Simulation summary

GaFeBi$_{2}$O$_{6}$ (R3) by r²SCANh → maximum local magnetic moment 3.92 Bohr magnetons, magnetisation μ$_{0M}$ 0.00 T, energy gain of the FM state over the most stable alternative spin configuration -16 meV per magnetic atom
Ca$_{2}$InO$_{4}$H$_{3}$ (R3m) by r²SCAN → total magnetic moment per atom 0.0 μ_B/atom
Mo$_{2}$ZrSc$_{2}$C$_{5}$ (R3m) by r²SCAN → mass density 6.25 g/cm³, decomposition energy ΔE$_{d}$ (compound minus competing phases) 47 meV per atom, cohesive energy E$_{c}$ 6.83 eV/atom, Fermi-level density of states 0.45 per eV per atom
AlCo$_{4}$Fe (C2/m) by r²SCAN → maximum local magnetic moment 2.99 Bohr magnetons, magnetisation μ$_{0M}$ 1.65 T, magnitude of the spin polarisation P at the Fermi energy 60 %, energy gain of the FM state over the most stable alternative spin configuration 58 meV per magnetic atom
AlNb$_{2}$TiB$_{8}$ (P6/mmm) by r²SCAN → shear modulus G 192 GPa, E 460 GPa
NbAlBa$_{4}$O$_{8}$ (Cmmm) by Boltzmann equation in r²SCAN → ratio of coherence conductivity κ$_{c}$ to total lattice thermal conductivity κ$_{L}$ at 300 K (BTE with the r2SCAN functional) 7.17 %, max/min LTC anisotropy at 300 K (DFT-r2SCAN + BTE) 1.48, lowest directional κ$_{L}$ at 300 K (r2SCAN, phonon BTE) 4.00 W m-1 K-1, mean relative phonon linewidth at 300 K (r2SCAN) 2.4 %, directionally averaged lattice thermal conductivity κ$_{L}$ at 300 K from the r2SCAN phonon BTE 5.26 W m-1 K-1
cubic perovskite SrSiO$_{3}$ by r²SCAN → mass density 5.55 g/cm³, decomposition energy ΔE$_{d}$ (compound minus competing phases) 284 meV per atom, cohesive energy E$_{c}$ 5.96 eV/atom [measured: SrSiO3 (monoclinic, C2/c): density 3.65 g/cm³]
Mg$_{2}$CaSb$_{2}$ (P$\bar{3}$m1) by Meep, on r²SCAN with the gap of HSE06 → wire-grid polarizer extinction ratio at 365 nm 52.6 dB, wire-grid polarizer transmittance at 365 nm 55 %
Th$_{3}$P$_{4}$(310) surface (I$\bar{4}$3d) by r²SCAN (remark: may be polar) → specific surface energy 1.3 J/m2
zircon-type VTbO$_{4}$ by r²SCAN → ΔH$_{f}$ -3.3 eV/atom
Bi$_{3}$Sr$_{4}$ (I$\bar{4}$3d) by r²SCAN+rVV10 → shear modulus G 17 GPa, E 43 GPa
LiB (R$\bar{3}$m), spin-orbit: if heavy by anisotropic Eliashberg theory in r²SCAN → superconducting transition temperature from anisotropic Eliashberg theory in r2SCAN, including any correction for spin-orbit coupling 19.4 K